Calculated properties

## Mg_6 on α-cristobalite SiO$_2$(101) with 4.9 F/nm², unreacted on the surface
GGA-PBEsol results
remark: the same calculation in r2SCAN+rVV10 missed its lab check; the flat form isn't level
energy difference between heaped or upright and flat-lying structures (former minus latter): -0.73 eV

## Ru(0001) with no preadsorbed species, band of the symmetric C-H stretch of CH3 bonded to C (2 modes per cell) at the reacting site before the step ZnEt* → Zn* + Et* (earlier: ZnEt2 dissociates at its bond to Et), supercell cross-section 1.0 nm²
r2SCAN+rVV10 results
remark: such values missed their lab check in r2SCAN+rVV10
position of the band's lowest-lying mode in the harmonic approximation: 2981 cm⁻¹
ω$_{harm}$ (highest mode of the band): 2992 cm⁻¹

## amorphous ternary oxide containing indium and zinc in a mole ratio of 1 to 2, Zn atom (bonded to 4 O; 2.91 Å from the defect) at an O vacancy (charge +2; the missing O was bonded to 1 In and 3 Zn; nearest metals Zn at 2.1 Å, Zn at 2.3 Å, In at 2.6 Å, Zn at 2.9 Å and Zn at 2.9 Å)
LAK on r2SCAN geometries results
remark: such values missed their lab check; a learned potential made the glass
⁶⁷Zn quadrupolar coupling constant C_Q: 36.5 MHz

## gaseous Fe(CO)3(thf)⁺, quartet, cation of: tricarbonyl(tetrahydrofuran)iron
ωB97X-D3(BJ) results
remark: a ground state's spin is unsure
distance from central Fe to ligand C: 2.005 Å
distance from central Fe to ligand O: 2.016 Å
minimum bond angle θ(C–Fe–C): 109 degrees
maximum C–Fe–C valence angle: 110 degrees
min ∠C-Fe-O: 108 degrees
widest C–Fe–O angle: 113 degrees

## MnCl2(10-14), reaction Mn(CNCH3)* + 2 Cl* → Mn vacancy + MnCl2(CNCH3)(g) at a top Mn atom (originally bonded to 5 Cl), 1.58 nm² cell
RPBE//r2SCAN+rVV10 results
remark: not checked against measurements
desorption energy (E$_{des}$) of the etch product: 0.82 eV

## SiH$_2$Cl on Si-terminated CoSi$_2$(111) with a preadsorbed CO density of 3.6 × 10¹⁴ cm⁻², cell cross-section 1.12 nm^2
RPBE//rev-vdW-DF2 results
remark: the same calculation in rev-vdW-DF2 missed its lab check on clean surfaces
energy of formation from SiH$_4$(g), HCl(g) and H$_2$(g): -0.61 eV
shift in adsorption energy vs. the clean surface (positive if weaker): 0.48 eV

## HZO (HfZrO$_4$) in Cmmm, no. 65, substitutional Rh on the Zr site
r2SCAN with HSE06 band edges results
remark: less sure for a partly filled d or f shell; the host's gap may be too narrow
charge-state transition level (-/2-) referenced to the VBM: 3.97 eV
charge-state transition level (-/2-) under the CBM: 1.32 eV
charge-state transition level (2-/3-) referenced to the VBM: 4.32 eV
charge-state transition level (2-/3-) under the CBM: 0.97 eV

## wurtzite aluminum nitride in P6$_3$mc, no. 186, substitutional Ga on the Al site next to substitutional S on the N site, charge -1, atom: Ga with 3 N at 2.06 to 2.08 Å, 1 S at 2.44 Å and 2 Al at 2.44 to 2.45 Å, part of the defect
r²SCAN results
Ga Bader charge q (ground state): 0.45 e

## a free-standing (101) film of 8 cation layers cut from non-polar orthorhombic (Pbcn) HfO2, indexed on a 4.9 × 5.7 × 5.2 Å cell, bare
LDA on r2SCAN+rVV10 geometries results
remark: not checked against measurements; it may have no barrier to the lower form; only metastable
γ$_{surf}$ (mean of both faces): 1.8 J/m^2
energy measured from that of the bulk P21/c monoclinic structure: 748.7 meV per cation
unsigned vacuum potential jump ΔV$_{vac}$ between opposite faces: 0.00 eV

## hydroxyl-covered wurtzite-type ZnO(0001) bearing 5.6 bridge-bonded OH groups per square nanometer, surface O atom (bonded to 2 H and Zn; donating 3 H bonds to O; 0.5 Å above the adsorbate-free surface's top heavy atom) beside reacted H2O2 (split into HO2 (on Zn) and H (on O)), 0.92 nm⁻² coverage
r2SCAN+rVV10 results
remark: the slab has an unscreened polarization field; other products may be lower
min. O-H bond distance: 0.97 Å
longest O-H bond distance: 1.03 Å
interatomic distance between bonded O and Zn atoms: 2.02 Å
H-to-acceptor separation in the shortest hydrogen bond donated to oxygen: 1.53 Å

## bare Al(111), ordered monolayer of the phosphonic acid C10H6F17O3P (R-PO(OH)2 → RPO3H* + ½ H2, R = 1H,1H,2H,2H-perfluorodecyl), 3.63 molecules per nm², 1 per cell
rev-vdW-DF2 results
remark: this kind of calculation missed its lab check; such changes were mostly too negative; a thicker slab binds a little more weakly
ΔWF upon coating: 0.50 eV

## reaction iPr-dad* → CH3CH(CH3)NCHCH* + CH3CH(CH3)N* on Al-terminated NiAl(100), iPr-dad: 1,4-diisopropyl-1,4-diazabutadiene
rev-vdW-DF2 results
stretched N-C bond length in the TS geometry (bond breaking): 2.30 Å
magnitude of the TS imaginary frequency with the slab atoms held fixed: 275 cm⁻¹
q$_{ads}$(TS), net Bader charge: -3.27 e
ΔZPE‡ (forward): -0.07 eV

## O-deficient site (V_O) with added S close to the a-Al$_2$O$_3$/a-InGa$_3$Zn$_2$O$_8$ interface, in the amorphous Al$_2$O$_3$, 0.7 Å away from interface 1
r²SCAN results
remark: one site in one model; one charge is only metastable; the defect moves or rebonds away from this site; includes a wider rearrangement of the stack; an unsure charge correction; its depth differs with its charge; the same calculation in HSE06 missed its lab check
(+4/+3) charge transition level above the a-InGa$_3$Zn$_2$O$_8$ VBM: 0.17 eV

## H-free a-SiO_xC_y with 9 at.% C (cell composition Si$_{42}$C$_{10}$O$_{64}$), reaction Si-C + CH3OH → Si-OCH3 + H-C of one molecule with one Si-C bond, for a single 1.97 Å bond picked because its product lies low, with 3 O and 1 C on the attacked Si and 4 Si on the leaving C, at 100°, 110° and 111° to the bond
r2SCAN on r2SCAN+rVV10 geometries results
remark: not checked against measurements; the glass is a bond-switching model; other bonds change too
insertion energy of the intact molecule from the gas phase to a site beside the bond in the empty glass: -0.31 eV

## the reactant complex of the gas-phase ligand exchange AlH(CH3)2 + Al(N(CH3)2)3 → AlH(N(CH3)2)(CH3) + Al(N(CH3)2)2(CH3), singlet
ωB97X-D3(BJ) results
interatomic distance R(Al-C) for the bond cleaved during the reaction: 1.96 Å
Mayer bond order (MBO) of the Al–C bond cleaved during the reaction: 1.15
interatomic distance R(Al-N) for the bond cleaved during the reaction: 1.95 Å
Mayer bond order (MBO) of the Al–N bond cleaved during the reaction: 0.65
Al–N distance (bond formed in the reaction): 1.95 Å
Mayer bond order for the aluminum–nitrogen bond established in the course of the reaction: 0.62

## the gas-phase abstraction Rh(Me-amd)(CO)2 + CH3 → Rh(CH3NC(CH3)NCH2)(CO)2 + CH4, Me-amd: N,N'-dimethylacetamidinate
r2SCAN-D4//ωB97X-D3(BJ) results
remark: the same calculation in ωB97M-V missed its lab check on transition metals' reaction enthalpies
ΔH$_r$(T = 298 K): -80.9 kJ/mol

## amorphous ternary oxide containing indium and zinc in a mole ratio of 1 to 5, Zn atom (bonded to 4 O; 3.45 Å from the defect) at an O vacancy holding one H (charge +1; as H on metal; the missing O was bonded to 1 In and 3 Zn; nearest metals Zn at 2.0 Å, Zn at 2.2 Å, In at 2.6 Å, Zn at 2.7 Å and Zn at 3.2 Å)
LAK on r2SCAN geometries results
remark: such values missed their lab check; a learned potential made the glass
⁶⁷Zn quadrupolar coupling constant C_Q: 11.1 MHz

## individual Cl atom on an uncovered MgO(100) substrate
transition-state theory on r2SCAN+rVV10 results
remark: this method missed its lab check on barriers
adatom hop rate per path along the easy diffusion direction at 25 °C: 4.8e+06 s⁻¹
adatom hop rate per path along the easy diffusion direction at 100 °C: 6e+07 s⁻¹
adatom hop rate per path along the easy diffusion direction at 250 °C: 1.1e+09 s⁻¹
adatom hop rate per path along the easy diffusion direction at 400 °C: 5.3e+09 s⁻¹

## polar o-ZrO$_2$ co-doped on the cation sublattice with Ge (6.25%) and Ti (6.25%), stress-free boundary conditions, one quasirandom Zr$_{28}$Ge$_2$Ti$_2$O$_{64}$ simulation cell, whole-cell polarization switching that swaps polar and spacer layers
DFT-LDA results
remark: not checked against measurements; the polar phase is strongly distorted
ΔE(reversed − initial), same dopant site occupancy: -0.2 meV per formula unit
ferroelectric polarization P$_s$ along c, half of the total reversal 2P_s: 44.2 μC/cm2

## O_i near the SiO$_2$/4H-SiC interface on the polar c-plane faces, 3.9 Å deep in amorphous SiO$_2$, counted from interface 2 (C face (000-1) of 4H-SiC), coordinated by 2 Si at charge 0, by 2 Si at charge -2
HSE results
remark: one site in one model; shallow levels aren't counted; includes a wider rearrangement of the stack; its rebonding leaves an atom further out short of a bond; the defect moves or rebonds away from this site; its depth differs with its charge
thermodynamically stable charge state with E$_F$ at the 4H-SiC valence band maximum: 0.00 e
most stable charge state when E$_F$ lies at the CBM of 4H-SiC: -2 e

## amorphous ternary oxide containing gallium and zinc in a mole ratio of 1 to 1, O atom (bonded to 2 Ga and 1 Zn; 3.23 Å from the defect) (the lower in shift of 2 such) at an O vacancy with one H 2.4 Å away (charge -1; as H on metal; the missing O was bonded to 1 Ga and 2 Zn; the metals nearest to the vacant site are Ga at 1.4 Å, Zn at 1.6 Å, Zn at 1.7 Å, Ga at 3.3 Å and Ga at 3.4 Å)
r²SCAN results
remark: not checked against measurements; a learned potential made the glass; metals trap two of the electrons; without the cell's charged background, about 0.2 eV higher per unit of positive charge; with the core hole its sign may differ
O 1s binding energy shift in the initial-state approximation, relative to the O mean in the pristine film: -0.01 eV
initial-state O 1s core-level binding energy shift relative to the same atom in the defect-free structure: -0.14 eV

## reaction Mo((CH3)3CN)2(N(CH3)2)2* → Mo((CH3)3CN)(N(CH3)2)2* + (CH3)3CN* on Si-terminated tetragonal MoSi2(112) precovered with 2.4 N(CH3)2 per nm², cell cross-section 1.65 nm^2
harmonic transition-state theory on RPBE//rev-vdW-DF2 results
remark: the surface itself rearranges; the layer rearranges into a higher form than its reference, and a lower one may exist; may be too fast, as any rise to the separated fragments isn't counted
decadic logarithm of the reactive sticking coefficient at 300 °C in the absence of blocking by the layer: -52.8

## interstitial H near the interface of SiO2 on relaxed Si0.25Ge0.75(001), 2.8 Å into the amorphous SiO2 from interface 2, bonded to 1 Ge at charge +1, bonded to 1 H at charge -1, Fermi level at the VBM of Si0.25Ge0.75, against H2 molecules
HISS results
remark: one site in one model; the defect moves or rebonds away from this site; not checked against measurements
formation energy for a defect charge of 0: 0.99 eV
formation energy for a defect charge of -1: 1.54 eV

## monoclinic gallium(III) oxide, substitutional Tc on the Ga site, charge +1, spin 3/2, on the Ga site with 6 O at a mean 2.00 Å, about Cs symmetry, nucleus: Ga with 6 O at 1.91 to 2.13 Å, 3.14 Å from the atom with the most spin, mean of 2 alike
HSE results
remark: the isotropic part lacks core polarization
smallest-magnitude principal value of the ⁶⁹Ga hyperfine tensor: 22.9 MHz
gallium-69 hyperfine parameter along the principal axis of second-strongest coupling: 23.0 MHz
⁶⁹Ga principal hyperfine coupling constant (largest in magnitude): 26.1 MHz

## amorphous ternary oxide containing indium and gallium in a mole ratio of 2 to 1, O atom (bonded to 4 In; 3.59 Å from the defect) at interstitial H (charge -1; as a hydroxyl; nearest metals In at 2.8 Å, In at 2.8 Å, In at 3.0 Å, In at 3.0 Å and In at 3.2 Å)
HSE06 on r2SCAN geometries results
remark: such values missed their lab check; a learned potential made the glass; metals trap two of the electrons, and in HSE06 such forms are almost never as stable as charge +1; includes a lasting rearrangement of the glass
C_Q (e²qQ/h) of ¹⁷O: 2.74 MHz

## BH2 adsorbed on Mo(321) precovered with 7.2 Br per nm², 1.11 nm² cell
rev-vdW-DF2 results
net Bader charge of the adsorbate: -0.75 e
work function shift upon adsorption: -0.05 eV
highest harmonic wavenumber of the adsorbate: 2455 cm⁻¹

## Ta in Im-3m, P on Ta's site at the ⟨100⟩ edge dislocation, Burgers vector ⟨100⟩, line along ⟨011⟩, glide plane (011), one defect per 9.3 Å of line
GGA-PBEsol results
shortest bond length of P at the dislocation core: 2.56 Å
Löwdin Q(P), core site: -0.04 e
distance of the lowest-energy site from the dislocation core centre: 1.3 Å
excess Voronoi cell volume at its preferred segregation site in the solute-free core: -9.6 %

## wurtzite gallium(III) nitride, substitutional Cd on the Ga site next to substitutional Mn on the Ga site, charge +1, spin 1, about Cs symmetry, nucleus: Mn with 4 N at 1.74 to 1.83 Å, part of the defect and with the most spin
PBEsol on HSE06 geometries results
remark: not checked against measurements
⁵⁵Mn NQCC (eQV_zz/h): 12.7 MHz

## fluorosilicate glass (SiOF) with 7 atomic percent fluorine (model composition Si$_{36}$F$_8$O$_{68}$), one Kr atom, at one cell's bottleneck, in a ring of 10 Si and 10 O atoms, centred 1.65 Å from the nearest atom of the undisturbed glass, closest contact Kr to F 2.71 Å
r2SCAN+rVV10 results
remark: not checked against measurements; the glass is a bond-switching model
gas permeation barrier, taken as the maximum insertion energy along the easiest path through the glass with respect to the free gas: 1.34 eV
E$_{TS}$ − E$_{min}$ for diffusion (TS: highest point of the easiest path through the glass, min: lowest-energy site): 1.62 eV
zero-point energy correction to the permeation barrier: 0.02 eV

## α-aluminum oxide, substitutional Mg on the Al site next to substitutional Zr on the Al site, charge -1, spin 1/2, about C1 symmetry, nucleus: Al with 6 O at 1.80 to 2.00 Å, 3.27 Å from the atom with the most spin
r2SCAN on HSE06 geometries results
e²qQ/h of ²⁷Al: -4.26 MHz
Voronoi spin population of the atom: 0.006 electrons

## N at the Σ7 (321)[-111] symmetric tilt grain boundary in fcc Ir, interstitial, 1.21 solute atoms per nm²
PBEsol + Landauer transport results
remark: the same calculation in r2SCAN missed its lab check on pure metals' clean boundaries; may not be converged
increase in resistance-area product over the clean boundary: -0.026 fΩ m²
RA: 0.698 fΩ m²
mean electron reflectivity: 58.5 %
specific Landauer conductance (per unit area): 0.8384 ×10¹⁵ S/m²

## a-SiO$_2$-coated a-InGaZnO$_4$ (model structure 2), added C atom (bonded to 3 O at 1.24 to 1.31 Å; 4.7 Å into the amorphous InGaZnO4 from the interface) at C on O's site with added F (charge +5; 4.4 Å into the amorphous InGaZnO4 from the interface) in a stack
HSE results
remark: one small model of the interface; includes a wider rearrangement of the stack; an unsure alignment; atoms move off their sites
ground-state intrinsic atomic orbital (IAO) charge on the carbon atom: 0.75 e